Simulation summary

oxygen vacancy with adjacent nitrogen substitution (2 N for 2 O) close to the interface of amorphous SiO<sub>2</sub> on amorphous InGaZnO<sub>4</sub> (model 2), 0.5 Å into the amorphous InGaZnO4 from interface 2 | HSE (remark: one site in one model; a metastable level; the glass itself may hold the carrier; involves a charge at which two N have bonded as N2 or its anion; a nearby site is lower; a lower state of another sort isn't counted; the defect moves or rebonds away from this site; includes a wider rearrangement of the stack; an unsure charge correction; this method missed its lab check) | +3/+2 trap level above the valence band edge of amorphous InGaZnO<sub>4</sub> 2.14 eV
substitutional N on an O site with added F near the amorphous Al<sub>2</sub>O<sub>3</sub>/amorphous InGaZnO<sub>4</sub> interface, 0.2 Å into the amorphous InGaZnO4 from interface 1 | r²SCAN (remark: one site in one model; the glass itself may hold the carrier; includes a wider rearrangement of the stack; its depth differs with its charge; the same calculation in HSE06 missed its lab check) | +4/-1 trap level above the valence band edge of amorphous InGaZnO<sub>4</sub> 1.49 eV | +4/-2 trap level above the valence band edge of amorphous InGaZnO<sub>4</sub> 1.50 eV
Zn replacing Hf near the interface of an amorphous HfO<sub>2</sub> layer on amorphous InGaZnO<sub>4</sub>, 2.6 Å into the amorphous HfO2 from interface 2, at a site bonded to 6 O | r²SCAN (remark: one site in one model; a metastable level in HSE06; the glass itself may hold the carrier; includes a wider rearrangement of the stack; the same calculation in HSE06 missed its lab check) | 0/-1 trap level above the valence band edge of amorphous InGaZnO<sub>4</sub> 0.90 eV